CdMgAs4 [F222], (101) surface plane | DFT (r2SCAN) | valence band maximum below the vacuum level: 4.76 eV
Al7Y2NaC7 [P6_3/mmc], (0001) surface plane | DFT (r2SCAN) | valence band maximum below the vacuum level: 1.61 eV
NaAlZr2N4 [Cmcm], (001) surface | r2SCAN+rVV10 | valence band maximum below the vacuum level: 4.45 eV
Sr7Ge2Te3 [C2/m], (10-1) surface plane | r2SCAN+rVV10 | valence band maximum below the vacuum level: 2.60 eV
W2MgCaN4 [P-3m1], (0001) surface plane | r2SCAN+rVV10 | valence band maximum below the vacuum level: 3.37 eV
Mg2ZnO3 [P-3m1], (10-12) surface | DFT (r2SCAN) | valence band maximum below the vacuum level: 5.21 eV
KBaHgSeSF [Pmmn], (001) surface | r2SCAN+rVV10 | valence band maximum below the vacuum level: 2.60 eV
NdBO3 (neodymium orthoborate) [Pnma], (011) surface plane | DFT (r2SCAN) (remark: 4f levels left out) | valence band maximum below the vacuum level: 5.72 eV
LaBiO3 [Pnma], (100) surface | DFT (r2SCAN) | valence band maximum below the vacuum level: 4.03 eV
WNbCsN4 [R-3m], (0001) surface plane | r2SCAN+rVV10 | valence band maximum below the vacuum level: 3.60 eV
ScK3As2 [Ibam], (010) surface plane | DFT (r2SCAN) | valence band maximum below the vacuum level: 2.00 eV
Al3AsP2 [Cmc21], (310) surface | r2SCAN+rVV10 | valence band maximum below the vacuum level: 5.80 eV
NaGaSe2 [I-42d], (110) surface | r2SCAN+rVV10 | valence band maximum below the vacuum level: 5.68 eV
Cd5Te4Se [P3m1], (11-20) surface | r2SCAN+rVV10 | valence band maximum below the vacuum level: 5.63 eV
trirutile magnesium antimonate, (110) surface plane | r2SCAN+rVV10 | valence band maximum below the vacuum level: 7.69 eV
CuCrO4 (copper(II) chromate) [C2/c], (11-2) surface plane | r2SCAN+U+rVV10 | valence band maximum below the vacuum level: 7.87 eV
TeO2 (tellurium dioxide) [P2_12_12_1], (110) surface plane | r2SCAN+rVV10 | valence band maximum below the vacuum level: 6.33 eV
KSiON [P2_12_12_1], (100) surface plane | DFT (r2SCAN) | valence band maximum below the vacuum level: 2.76 eV
Sr2GaTaO6 (strontium gallium tantalate) [I4/m], (121) surface plane | DFT (r2SCAN) | valence band maximum below the vacuum level: 5.51 eV
AlInO3 [P6_3/mmc], (10-10) surface plane | DFT (r2SCAN) | valence band maximum below the vacuum level: 5.74 eV
GaKTe2 [I4/mcm], (110) surface plane | r2SCAN+rVV10 | valence band maximum below the vacuum level: 3.26 eV
CdY2Se4 [Cmc2_1], (130) surface plane | r2SCAN+rVV10 | valence band maximum below the vacuum level: 5.25 eV
La2SrO4 [R-3m], (01-15) surface plane | r2SCAN+rVV10 | valence band maximum below the vacuum level: 4.71 eV
Ca2ZnAlO7P [P2_1], (101) surface plane | DFT (r2SCAN) | valence band maximum below the vacuum level: 5.23 eV